Computed values

PBE+D3(BJ) gives the (110) surface of LiGaO2 (P4/mmm) (8.5 Å film) a surface formation energy of 0.79 J/m^2. PET-OMat-S (machine-learned potential) gives the (10-10) face of CoRe3 (P63/mmc) (slab thickness = 4.6 Å) a surface formation energy of 3.19 J/m^2. EAM (force field) gives the (110) face of Ni2Fe3 (C2/m) (slab thickness = 7.5 Å) a surface formation energy of 1.75 J/m^2. GGA-PBE predicts that the (11-20) face of Al2GaInP4 (R3m) (slab thickness = 9.8 Å) (remark: doubtful: it includes the strain energy of another functional's geometry) has a surface formation energy of 0.72 J/m^2.